According to PBE0-D3(BJ), gaseous WI3 has an electric dipole moment of 0.00 D, a highest occupied molecular orbital (HOMO) level of -6.36 eV, a theoretical ε_LUMO − ε_HOMO of 2.98 eV, a zero-point energy of 4.7 kJ mol⁻¹ and a standard molar entropy at 298 K of 397 J/(mol K).